First-principles data

crystal	system	theory	remark	result
surface dissociation step CH3C(CH3)NH* + * → CH3C(CH3)N* + H* on Co/Si-terminated CoSi(100)	-	harmonic transition-state theory on rev-vdW-DF2	this method missed its lab check on barriers	log₁₀ of the forward rate constant kf (s⁻¹) at 200 °C 4.1; log₁₀ of the forward rate constant kf (s⁻¹) at 300 °C 5.9; log₁₀ of the forward rate constant kf (s⁻¹) at 400 °C 7.2; log10 kb (s⁻¹ per site, unit coverages) at 300 °C 4.5; log10 of the reaction probability per gas-surface collision at 300 °C 0.0
the reaction NiCl* → Ni* + Cl* on Ni-terminated δ-Ni2Si(100) (axes b < a < c)	-	harmonic transition-state theory on RPBE//rev-vdW-DF2	-	log₁₀ of the forward rate constant kf (s⁻¹) at 200 °C 10.4; log₁₀ of the forward rate constant kf (s⁻¹) at 300 °C 10.7; log₁₀ of the forward rate constant kf (s⁻¹) at 400 °C 11.0; log10 kb (s⁻¹ per site, unit coverages) at 300 °C 11.4
reaction BC* → B* + C* on Al/Ni-terminated NiAl(110)	-	harmonic transition-state theory on optB88-vdW//rev-vdW-DF2	the same calculation in rev-vdW-DF2 missed its lab check on barriers; the saddle has no imaginary mode on a rigid slab	log₁₀ of the forward rate constant kf (s⁻¹) at 200 °C -0.4; log₁₀ of the forward rate constant kf (s⁻¹) at 300 °C 2.0; log₁₀ of the forward rate constant kf (s⁻¹) at 400 °C 3.6; log10 kb (s⁻¹ per site, unit coverages) at 300 °C 2.4
elementary step NH3* + O* ⟶ NH2* + OH* on O-precovered Ru(10-15) at 8.9 O per nm²	1.35 nm² cell	harmonic transition-state theory on rev-vdW-DF2	this method missed its lab check on clean surfaces' barriers; the layer rearranges into a higher form than its reference, and a lower one may exist; the search may have missed a lower arrangement of the layer	log10 of the forward reaction rate per site in s⁻¹ at unit coverages and 200 °C 1.8; log10 of the forward reaction rate per site in s⁻¹ at unit coverages and 300 °C 3.8; log10 of the forward reaction rate per site in s⁻¹ at unit coverages and 400 °C 5.2; log10 kb (s⁻¹ per site, unit coverages) at 300 °C 2.6
the reaction CH3CHCH2* → CH2CHCH2* + H* on Mo(321)	-	harmonic transition-state theory on r2SCAN+rVV10//rev-vdW-DF2	the same calculation in rev-vdW-DF2 missed its lab check on barriers	log₁₀ of the forward rate constant kf (s⁻¹) at 200 °C 10.2; log₁₀ of the forward rate constant kf (s⁻¹) at 300 °C 10.7; log₁₀ of the forward rate constant kf (s⁻¹) at 400 °C 11.1; log10 kb (s⁻¹ per site, unit coverages) at 300 °C 2.0; log10 of the reaction probability per gas-surface collision at 300 °C 0.0
splitting of chemisorbed SiBr3Cl into adsorbed SiBr2Cl and a bromine adatom on Si-terminated C54-type TiSi2(111)	-	harmonic transition-state theory on RPBE//rev-vdW-DF2	the reactant is unbound in this method, so this means little	log₁₀ of the forward rate constant kf (s⁻¹) at 200 °C 6.1; log₁₀ of the forward rate constant kf (s⁻¹) at 300 °C 7.3; log₁₀ of the forward rate constant kf (s⁻¹) at 400 °C 8.1
the reaction CHOH* → HCO* + H* on Si-terminated NiSi2(111)	-	harmonic transition-state theory on RPBE//rev-vdW-DF2	-	log₁₀ of the forward rate constant kf (s⁻¹) at 200 °C 10.6; log₁₀ of the forward rate constant kf (s⁻¹) at 300 °C 11.0; log₁₀ of the forward rate constant kf (s⁻¹) at 400 °C 11.4; log10 kb (s⁻¹ per site, unit coverages) at 300 °C 7.0
surface dissociation step CH2CHCH* + * → CHCHCH* + H* on Co/Si-terminated CoSi2(110)	-	harmonic transition-state theory on rev-vdW-DF2	this method missed its lab check on barriers	log₁₀ of the forward rate constant kf (s⁻¹) at 200 °C 5.2; log₁₀ of the forward rate constant kf (s⁻¹) at 300 °C 6.7; log₁₀ of the forward rate constant kf (s⁻¹) at 400 °C 7.7; log10 kb (s⁻¹ per site, unit coverages) at 300 °C 2.9